First-principles data

| Crystal | Symmetry | System | Method | Formation energy [eV] |
|---|---|---|---|---|
| Al4SnO8 | C2/m | neutral O vacancy (next to 4 Al), 39-atom cell, from the pure elements | PBEsol | 6.61 |